Calculated properties

Task: estimate the PBEsol on r2SCAN geometries result for Li on Zr's site in ZrN in Fm-3m (remark: not checked against measurements).
Answer: defect formation energy of dissolved Li, chemical potentials fixed by bulk Li and bulk Zr 1.60 eV

Task: estimate the DD-PBE0 on r2SCAN geometries result for an extra Na atom in amorphous InGaZnO4 (charge +1, Fermi level at mid-gap, mean over cells' lowest sites) (remark: not checked against measurements; a learned potential made the glass).
Answer: insertion energy relative to an isolated Na atom -3.92 eV

Q: What does HSE06 on r2SCAN geometries give for an extra Ni atom in amorphous Si3N4 (charge 0, mean over cells' lowest sites) (remark: not checked against measurements; a learned potential made the glass; the guest binds to a flaw of the glass in some cells)?
A: The insertion energy relative to an isolated Ni atom is -2.70 eV.

Task: estimate the PBEsol on r2SCAN geometries result for Si_Ta in Ta4N5 in I4/m, no. 87 (chemical potentials bounded by the elemental phases or spontaneous vacancy formation, competing compounds not considered) (remark: not checked against measurements).
Answer: Si impurity formation energy in the Ta-rich limit, referenced to bulk Si 2.61 eV and Si impurity formation energy in the N-rich limit, referenced to bulk Si -0.23 eV